Task: estimate the HSE06 on r2SCAN geometries result for an O atom (neighbours Zn at 1.89 Å (which has 3 O), Zn at 1.99 Å (3 O), Zn at 2.03 Å (4 O), Zn at 2.31 Å (5 O), In at 2.64 Å (6 O); 2.53 Å from the defect) at an O vacancy (charge +1; the missing O was bonded to 3 Zn; nearest metals Zn at 1.7 Å, Zn at 1.8 Å, Zn at 2.1 Å, Zn at 2.9 Å and Zn at 3.2 Å) in amorphous In-Zn oxide (In:Zn = 1:2) (remark: a learned potential made the glass; it may ionize in a larger cell; this form is never the stable one in HSE06).
Answer: net s spin on the atom (in its PAW sphere) 0.005 electrons and net p spin on the atom (in its PAW sphere) 0.057 electrons

Task: estimate the B2GP-PLYP-D3(BJ)//ωB97X-D3(BJ) result for the removal of CF2 from gaseous C2F3I to leave CFI (parent molecule: trifluoroiodoethylene) (remark: not checked against measurements).
Answer: bond dissociation energy at 0 K 3.84 eV

Task: estimate the r2SCAN+rVV10 result for TaCl5 adsorbed on α-cristobalite SiO2(101) with 4.9 × 10¹⁴ single silanols per cm² (adsorbed as the whole molecule, 0.61 per square nanometre).
Answer: net Bader charge on the adsorbate -0.04 e and vacuum level shift on adsorption 0.24 eV

Task: estimate the r2SCAN-D4//ωB97X-D3(BJ) result for the gas-phase dissociative electron attachment e⁻ + PCl2(NEt2) → PCl2 + NEt2⁻ (remark: not checked against measurements).
Answer: thermochemical threshold energy at 0 K 2.16 eV

Q: What does harmonic transition-state theory on rev-vdW-DF2 give for Mo(NH)F3_ads → MoF3_ads + NH_ads on Mo2N(001) (β phase, Mo/N surface termination) (remark: this method missed its lab check on barriers)?
A: The log10 of the forward rate constant in s⁻¹ (200 °C) is -4.6, the log10 of the forward rate constant in s⁻¹ (300 °C) is -1.5, the log10 of the forward rate constant in s⁻¹ (400 °C) is 0.6 and the log10 of the backward rate constant in s⁻¹ (300 °C, per site at unit coverages) is 2.9.

Task: estimate the HSE06 on r2SCAN+rVV10 geometries result for a free-standing (001) slab of polar orthorhombic (Pca21) HfO2 with 6 cation layers (polar axis along c, uptake of 2 NH3 per face per 26 Å² cell, face polarity as cut) (remark: not checked against measurements).
Answer: energy of the crystal that it was cut from relative to the bulk monoclinic (P21/c) phase 72.4 meV per cation

Task: estimate the r2SCAN+rVV10 result for Nb single atom + V_Se(top) + V_Se(bottom), same column, in free-standing 1H-MoSe2 monolayer (remark: not checked against measurements; leaving the opening costs more).
Answer: barrier to pass through the sheet from where it lands 2.27 eV

Task: estimate the scalar-relativistic PBE0 result for an isolated pair of neutral V and Pb atoms (lowest electronic state found, head-on collision, by centre-of-mass energy) (remark: not checked against measurements).
Answer: distance of closest approach (at 300 eV) 0.893 Å, distance of closest approach (at 1000 eV) 0.654 Å and distance of closest approach (at 3000 eV) 0.4683 Å

Task: estimate the LC-ωPBE-D3(BJ)/SMD//B3LYP-D4 with no outer waters and a literature proton hydration energy result for the aqueous equilibrium C6H11N3O2²⁺ ⇌ C6H10N3O2⁺ + H⁺ (ligand, in any protonation state: L-histidinate) (remark: the same calculation in ωB97M-V/SMD missed its lab check; the method's mean absolute error on like measurements is 3.8 log units).
Answer: pKa at 25 °C 0.7

Task: estimate the scalar-relativistic Hartree-Fock result for an isolated Li⁰–Au⁰ atom pair (lowest-energy state found, classical scattering from the repulsive branch, as a function of c.m. collision energy) (remark: not checked against measurements).
Answer: momentum-transfer cross section (at 100 eV) 2.24 Å², momentum-transfer cross section (at 300 eV) 1.20 Å², momentum-transfer cross section (at 1000 eV) 0.543 Å² and momentum-transfer cross section (at 3000 eV) 0.230 Å²

Q: What does DFT-HSE06 give for 1T-SnS2 (monolayer, free-standing), defect: N adatom (remark: the same atoms are lower as another defect; the spin is unsure; such sites, shapes and spins missed their lab check)?
A: The net spin moment (charge +1) is 0.0 μB.

Task: estimate the RPBE on PBEsol geometries result for substitutional S on the Ir site at the 1/2⟨110⟩ edge dislocation in cubic Ir [Fm-3m] (dislocation with b = 1/2⟨110⟩ lying along ⟨112⟩ in the (111) slip plane, defect–image distance 9.4 Å along the line) (remark: the same calculation in r2SCAN missed its lab check in other metals).
Answer: binding energy to the dislocation (positive if they attract) 3.10 eV